DFT results

formula	system	theory	remark	enthalpy at 298 K relative to the separated reactants [kJ/mol]
reactant complex of the gas-phase abstraction Ir(Me-amd)(CO)2 + Cl → Ir(CH3NC(CH2)NCH3)(CO)2 + HCl	doublet; Me-amd: N,N'-dimethylacetamidinate	ωB97M-V//ωB97X-D3(BJ)	not checked against measurements	-187.8